Q: What does PET-MAD-S 1.6+D3(BJ) (machine-learned potential) give for NbTaBaO6 (space group Cm) (+0.75% uniaxial strain along [001])?
A: The volume is 15.6 Å³/atom.

Q: What does DFT-PBEsol give for Li4Na2AsSb (space group Pmm2) (remark: doubtful)?
A: The static dielectric constant is 15.1.